Simulation summary

[harmonic transition-state theory on r2SCAN+rVV10//rev-vdW-DF2] Mo(NH₂)Br*-to-Mo(HBr)(NH)* conversion on Mo/N-terminated beta-Mo₂N(001) (remark: the same calculation in rev-vdW-DF2 missed its lab check on barriers; the program warned about an electronic state; only an estimate, as no saddle converged): log₁₀ of the forward rate constant k_f (s⁻¹) at 200 °C = -15.1, log₁₀ of the forward rate constant k_f (s⁻¹) at 300 °C = -9.9, log₁₀ of the forward rate constant k_f (s⁻¹) at 400 °C = -6.2
[harmonic transition-state theory on optB88-vdW//rev-vdW-DF2] RhCl(PF₃)₂(a) → Rh(PF₃)₂(a) + Cl(a) on the Rh(111) surface with a preadsorbed hydrogen density of 5.1 atoms/nm², 1.57 nm² cell (remark: the same calculation in rev-vdW-DF2 missed its lab check on clean surfaces' barriers; it may split as it lands; may be too fast, as any rise to the separated fragments isn't counted): log₁₀ of the forward rate constant k_f (s⁻¹) at 200 °C = 12.0, log₁₀ of the forward rate constant k_f (s⁻¹) at 300 °C = 12.2, log₁₀ of the forward rate constant k_f (s⁻¹) at 400 °C = 12.3